Calculated properties

rhombohedral Ta2Mo3Ni (#166), fixed Ta2V3Ni cell by HSE03+SOC → density of states within about 0.2 eV of the Fermi energy 0.887 states/eV per atom
rhombohedral SrZn (#166) by r²SCAN → density of states within about 0.2 eV of the Fermi energy 0.847 states/eV per atom, Fermi velocity averaged over the Fermi surface 4.101 10⁵ m/s, direction-averaged ωp 4.083 eV, bare in-plane plasma frequency ωp,ab 4.180 eV, c-axis unscreened plasma energy 3.883 eV, ρ0λ averaged over transport directions 16.09 10⁻¹⁶ Ω m²
hexagonal Ir2Cu3Al3 (#189) by HSE06 → density of states within about 0.2 eV of the Fermi energy 0.209 states/eV per atom
tetragonal Y4Al2O (#139) by WC (remark: doubtful: the average over energy may be far from the value at the Fermi level itself, and can even change the other way) → density of states within about 0.2 eV of the Fermi energy 0.598 states/eV per atom
trigonal MgLaCu2Zn2 (#164) by PBEsol → density of states within about 0.2 eV of the Fermi energy 0.698 states/eV per atom
monoclinic VIr2Ni2 (#12) by r2SCAN+rVV10 (remark: doubtful: the average over energy may be far from the value at the Fermi level itself, and can even change the other way) → density of states within about 0.2 eV of the Fermi energy 1.203 states/eV per atom
trigonal Hf2ZrNbN4 (#156) by r2SCAN+rVV10 → density of states within about 0.2 eV of the Fermi energy 0.341 states/eV per atom
trigonal Cu3Ir4Sn2 (#164) by PBEsol → density of states within about 0.2 eV of the Fermi energy 0.584 states/eV per atom, arithmetic mean of the Voigt and Reuss shear moduli 39.17 GPa, polycrystalline Young's modulus (Hill) 111.0 GPa, C11 348.3 GPa, C12 180.8 GPa, C13 160.6 GPa